{"formula": "isolated neutral C–Au diatomic system", "case": "spin treatment: unrestricted, state: lowest found", "xc": "scalar-relativistic r2SCAN", "expectation value of S² (1.1 Å apart)": 0.75, "expectation value of S² (1.2 Å apart)": 0.75, "expectation value of S² (1.3 Å apart)": 0.76, "expectation value of S² (1.4 Å apart)": 0.76, "expectation value of S² (1.5 Å apart)": 0.76, "expectation value of S² (1.6 Å apart)": 0.76}
{"formula": "isolated neutral V–Ru diatomic system", "case": "spin treatment: unrestricted, state: lowest found", "xc": "scalar-relativistic r2SCAN", "expectation value of S² (0.25 Å apart)": 0.76, "expectation value of S² (0.3 Å apart)": 0.77, "expectation value of S² (0.35 Å apart)": 0.75, "expectation value of S² (0.4 Å apart)": 0.76, "expectation value of S² (0.45 Å apart)": 0.76, "expectation value of S² (0.5 Å apart)": 3.75}
{"formula": "isolated neutral Hf–Hf atom pair", "case": "spin treatment: unrestricted, state: lowest found", "xc": "scalar-relativistic r2SCAN", "expectation value of S² (0.9 Å apart)": 2.01, "expectation value of S² (1 Å apart)": 2.01, "expectation value of S² (1.1 Å apart)": 2.01, "expectation value of S² (1.2 Å apart)": 2.01, "expectation value of S² (1.3 Å apart)": 2.02, "expectation value of S² (1.4 Å apart)": 1.01}
{"formula": "an isolated pair of neutral Re atoms", "case": "lowest electronic state found, spin-unrestricted", "xc": "scalar-relativistic r2SCAN", "expectation value of S² (0.45 Å apart)": 2.01, "expectation value of S² (0.5 Å apart)": 0.00, "expectation value of S² (0.6 Å apart)": 2.03, "expectation value of S² (0.7 Å apart)": 6.00, "expectation value of S² (0.8 Å apart)": 6.00, "expectation value of S² (0.9 Å apart)": 2.56}
{"formula": "an isolated pair of neutral F and Rb atoms", "case": "lowest electronic state found, spin-unrestricted", "xc": "scalar-relativistic r2SCAN", "expectation value of S² (0.45 Å apart)": 0.00, "expectation value of S² (0.5 Å apart)": 0.00, "expectation value of S² (0.6 Å apart)": 0.00, "expectation value of S² (0.7 Å apart)": 0.00, "expectation value of S² (0.8 Å apart)": 0.00, "expectation value of S² (0.9 Å apart)": 0.00}
{"formula": "isolated neutral Rb–Y diatomic system", "case": "spin treatment: unrestricted, state: lowest found", "xc": "scalar-relativistic r2SCAN", "expectation value of S² (0.3 Å apart)": 1.00, "expectation value of S² (0.35 Å apart)": 0.00, "expectation value of S² (0.4 Å apart)": 0.00, "expectation value of S² (0.45 Å apart)": 0.00, "expectation value of S² (0.5 Å apart)": 2.00, "expectation value of S² (0.6 Å apart)": 0.00}
{"formula": "isolated neutral Nb–Sb diatomic system", "case": "spin treatment: unrestricted, state: lowest found", "xc": "scalar-relativistic r2SCAN", "expectation value of S² (0.35 Å apart)": 2.03, "expectation value of S² (0.4 Å apart)": 2.01, "expectation value of S² (0.45 Å apart)": 2.01, "expectation value of S² (0.5 Å apart)": 12.04, "expectation value of S² (0.6 Å apart)": 0.00, "expectation value of S² (0.7 Å apart)": 0.00}
{"formula": "isolated neutral F–Ti diatomic system", "case": "spin treatment: unrestricted, state: lowest found", "xc": "scalar-relativistic r2SCAN", "expectation value of S² (1.5 Å apart)": 3.76}
{"formula": "isolated neutral La–Ta diatomic system", "case": "spin treatment: unrestricted, state: lowest found", "xc": "scalar-relativistic r2SCAN", "expectation value of S² (0.4 Å apart)": 0.00, "expectation value of S² (0.45 Å apart)": 0.00, "expectation value of S² (0.5 Å apart)": 0.00, "expectation value of S² (0.6 Å apart)": 0.00, "expectation value of S² (0.7 Å apart)": 6.03, "expectation value of S² (0.8 Å apart)": 0.00}
{"formula": "isolated neutral S–Co diatomic system", "case": "spin treatment: unrestricted, state: lowest found", "xc": "scalar-relativistic r2SCAN", "expectation value of S² (1.1 Å apart)": 3.76, "expectation value of S² (1.2 Å apart)": 3.76, "expectation value of S² (1.3 Å apart)": 3.76, "expectation value of S² (1.4 Å apart)": 3.77, "expectation value of S² (1.5 Å apart)": 3.77, "expectation value of S² (1.6 Å apart)": 3.77}
{"formula": "isolated neutral Ni–Mo diatomic system", "case": "spin treatment: unrestricted, state: lowest found", "xc": "scalar-relativistic r2SCAN", "expectation value of S² (1.2 Å apart)": 6.13, "expectation value of S² (1.3 Å apart)": 6.07, "expectation value of S² (1.4 Å apart)": 6.02, "expectation value of S² (1.5 Å apart)": 6.03, "expectation value of S² (1.6 Å apart)": 6.06, "expectation value of S² (1.8 Å apart)": 6.13}
{"formula": "an isolated pair of neutral P and Cu atoms", "case": "lowest electronic state found, spin-unrestricted", "xc": "scalar-relativistic r2SCAN", "expectation value of S² (0.5 Å apart)": 0.00, "expectation value of S² (0.6 Å apart)": 0.55, "expectation value of S² (0.7 Å apart)": 0.00, "expectation value of S² (0.8 Å apart)": 2.01, "expectation value of S² (0.9 Å apart)": 2.01, "expectation value of S² (1 Å apart)": 2.01}
{"formula": "isolated neutral As–W diatomic system", "case": "spin treatment: unrestricted, state: lowest found", "xc": "scalar-relativistic r2SCAN", "expectation value of S² (0.8 Å apart)": 0.75, "expectation value of S² (0.9 Å apart)": 0.75, "expectation value of S² (1 Å apart)": 0.75, "expectation value of S² (1.1 Å apart)": 0.75, "expectation value of S² (1.2 Å apart)": 1.02, "expectation value of S² (1.3 Å apart)": 3.77}
{"formula": "isolated neutral In–W diatomic system", "case": "spin treatment: unrestricted, state: lowest found", "xc": "scalar-relativistic r2SCAN", "expectation value of S² (0.9 Å apart)": 0.77, "expectation value of S² (1 Å apart)": 3.76, "expectation value of S² (1.1 Å apart)": 3.76, "expectation value of S² (1.2 Å apart)": 3.76, "expectation value of S² (1.3 Å apart)": 3.78, "expectation value of S² (1.4 Å apart)": 3.90}
{"formula": "an isolated pair of neutral S and Nb atoms", "case": "lowest electronic state found, spin-unrestricted", "xc": "scalar-relativistic r2SCAN", "expectation value of S² (1.1 Å apart)": 0.76, "expectation value of S² (1.2 Å apart)": 1.76, "expectation value of S² (1.3 Å apart)": 3.76, "expectation value of S² (1.4 Å apart)": 3.76, "expectation value of S² (1.5 Å apart)": 3.76, "expectation value of S² (1.6 Å apart)": 3.76}
{"formula": "isolated neutral Ar–Nb diatomic system", "case": "spin treatment: unrestricted, state: lowest found", "xc": "scalar-relativistic r2SCAN", "expectation value of S² (2 Å apart)": 8.75, "expectation value of S² (2.2 Å apart)": 8.75, "expectation value of S² (2.4 Å apart)": 8.75, "expectation value of S² (2.6 Å apart)": 8.75, "expectation value of S² (2.8 Å apart)": 8.75}
{"formula": "isolated neutral Ar–Xe diatomic system", "case": "spin treatment: unrestricted, state: lowest found", "xc": "scalar-relativistic r2SCAN", "expectation value of S² (0.25 Å apart)": 2.01, "expectation value of S² (0.3 Å apart)": 2.68, "expectation value of S² (0.35 Å apart)": 0.00, "expectation value of S² (0.4 Å apart)": 0.00, "expectation value of S² (0.45 Å apart)": 0.00, "expectation value of S² (0.5 Å apart)": 2.01}
{"formula": "isolated neutral Se–Kr diatomic system", "case": "spin treatment: unrestricted, state: lowest found", "xc": "scalar-relativistic r2SCAN", "expectation value of S² (2.2 Å apart)": 0.00, "expectation value of S² (2.4 Å apart)": 0.00, "expectation value of S² (2.6 Å apart)": 2.01, "expectation value of S² (2.8 Å apart)": 2.01, "expectation value of S² (3 Å apart)": 2.01, "expectation value of S² (3.25 Å apart)": 2.01}
{"formula": "isolated neutral S–In diatomic system", "case": "spin treatment: unrestricted, state: lowest found", "xc": "scalar-relativistic r2SCAN", "remark": "the basis may hold a barely bound electron too tightly", "expectation value of S² (0.45 Å apart)": 0.75}
{"formula": "an isolated pair of neutral He and Sc atoms", "case": "lowest electronic state found, spin-unrestricted", "xc": "scalar-relativistic r2SCAN", "expectation value of S² (0.25 Å apart)": 3.75, "expectation value of S² (0.3 Å apart)": 3.75, "expectation value of S² (0.35 Å apart)": 3.75, "expectation value of S² (0.4 Å apart)": 3.75, "expectation value of S² (0.45 Å apart)": 3.75, "expectation value of S² (0.5 Å apart)": 3.75}
{"formula": "an isolated pair of neutral P and Pb atoms", "case": "lowest electronic state found, spin-unrestricted", "xc": "scalar-relativistic r2SCAN", "expectation value of S² (0.3 Å apart)": 3.75, "expectation value of S² (0.35 Å apart)": 3.76, "expectation value of S² (0.4 Å apart)": 3.76, "expectation value of S² (0.45 Å apart)": 3.75, "expectation value of S² (0.5 Å apart)": 3.76, "expectation value of S² (0.6 Å apart)": 0.76}
{"formula": "isolated neutral Ar–Pt diatomic system", "case": "spin treatment: unrestricted, state: lowest found", "xc": "scalar-relativistic r2SCAN", "expectation value of S² (0.3 Å apart)": 0.00, "expectation value of S² (0.35 Å apart)": 0.00, "expectation value of S² (0.4 Å apart)": 0.00, "expectation value of S² (0.45 Å apart)": 0.00, "expectation value of S² (0.5 Å apart)": 0.00, "expectation value of S² (0.6 Å apart)": 0.00}
{"formula": "an isolated pair of neutral Cu and Rh atoms", "case": "lowest electronic state found, spin-unrestricted", "xc": "scalar-relativistic r2SCAN", "expectation value of S² (0.3 Å apart)": 0.00, "expectation value of S² (0.35 Å apart)": 0.00, "expectation value of S² (0.4 Å apart)": 0.00, "expectation value of S² (0.45 Å apart)": 0.00, "expectation value of S² (0.5 Å apart)": 0.87, "expectation value of S² (0.6 Å apart)": 0.00}
{"formula": "isolated neutral Co–Nb diatomic system", "case": "spin treatment: unrestricted, state: lowest found", "xc": "scalar-relativistic r2SCAN", "expectation value of S² (0.6 Å apart)": 6.01, "expectation value of S² (0.7 Å apart)": 2.09, "expectation value of S² (0.8 Å apart)": 2.12, "expectation value of S² (0.9 Å apart)": 2.19, "expectation value of S² (1 Å apart)": 2.27, "expectation value of S² (1.1 Å apart)": 1.31}